Simulation summary

Task: estimate the DFT (PBEsol) result for LaZnPt4 (Cmmm).
Answer: formation energy -0.81 eV/atom

Task: estimate the DFT (PBE) result for AlGaPSb (R3m, No. 160).
Answer: formation energy -0.28 eV/atom

Q: What does DFT-LDA give for ordered InTe₀.₅Se₀.₅ (P6₃mc, No. 186)?
A: The formation energy is -0.39 eV/atom.

Task: estimate the PET-OMat-S (machine-learned potential) result for Zr₃Si₃N₈ (R3̄m, No. 166).
Answer: formation energy -1.00 eV/atom